orthorhombic Bi2TiO5 in Pnma | r2SCAN | Bi 6s orbital occupancy per atom: 1.8 | barycentre of the filled part of the Bi 6s band referenced to the valence band edge Ev: -8.14 eV | Bi 6p orbital occupancy per atom: 1.3 | barycentre of the filled part of the Bi 6p band referenced to the valence band edge Ev: -3.75 eV | Ti 3d orbital occupancy per atom: 2.0 | barycentre of the filled part of the Ti 3d band referenced to the valence band edge Ev: -3.25 eV